Simulation summary

When a neutral In vacancy in AgIn2SbTe2 (I-4m2) is calculated with r2SCAN+rVV10, the vacancy-induced change in total magnetic moment is 0.00 Bohr magnetons.
When a neutral O monovacancy in MgZnTi2O6 (R3, rhombohedral) is calculated with DFT-r2SCAN, the vacancy-induced change in total magnetic moment is 0.00 Bohr magnetons.
We ran DFT-r2SCAN on a neutral Cd monovacancy in HgCd2O3 (Immm, orthorhombic) and found that its vacancy-induced change in total magnetic moment is 0.00 Bohr magnetons.
We ran DFT-r2SCAN on a neutral Cd monovacancy in KAu2Cd4 (I4/mmm, tetragonal) and found that its vacancy-induced change in total magnetic moment is 0.00 Bohr magnetons.
When a neutral O monovacancy in Zn4Sn4O11 (P1, triclinic) is calculated with DFT-r2SCAN, the vacancy-induced change in total magnetic moment is 0.00 Bohr magnetons.
We ran DFT-r2SCAN on a neutral Al vacancy in AlSiTe (R-3m) and found that its vacancy-induced change in total magnetic moment is 0.00 Bohr magnetons.
We ran DFT-r2SCAN on a neutral Ga monovacancy in alpha-Ga2O3 and found that its vacancy-induced change in total magnetic moment is 1 Bohr magnetons.
We ran r2SCAN+rVV10 on a neutral Ag monovacancy in Ag2InGaTe2Se2 (C2, monoclinic) and found that its vacancy-induced change in total magnetic moment is 0.00 Bohr magnetons.
We ran DFT-r2SCAN on a neutral N vacancy in Sm3AgN (Imma) (remark: 4f moments left out) and found that its vacancy-induced change in total magnetic moment is 0.00 Bohr magnetons.
We ran DFT-r2SCAN on a neutral O monovacancy in Ba4Ir2O9 (P-3m1, trigonal) and found that its vacancy-induced change in total magnetic moment is 0.00 Bohr magnetons.
We ran DFT-r2SCAN on a neutral Ba monovacancy in Ba8Pt5 (Amm2, orthorhombic) and found that its vacancy-induced change in total magnetic moment is 0.00 Bohr magnetons.
When a neutral O monovacancy in anti-ThCr2Si2-type Gd2BiO2 is calculated with DFT-r2SCAN, the vacancy-induced change in total magnetic moment is 0.00 Bohr magnetons.